Simulation summary

Compound, System, Method, Remark, net magnetic moment (spin only) in charge state -1 [μ_B], "Nearest-neighbour distance of the C atom (C–O), q = -1 [Å]", IAO charge on the carbon atom (q = -1) [e], "Maximum Hirshfeld spin moment on a single atom (C), charge state -1 [μ_B]"
C on Si's site near the interface of nitrided SiO2 on the polar faces of 4H-SiC, "1.9 Å into the amorphous SiO2 from interface 2, the C face, (000-1), of 4H-SiC against nitrided SiO2, at a site bonded to 4 O", HSE06 hybrid DFT, one site in one model; its rebonding leaves an atom further out short of a bond; involves a charge that breaks a bond of the interface's own, 1, 1.212, 0.75, 0.63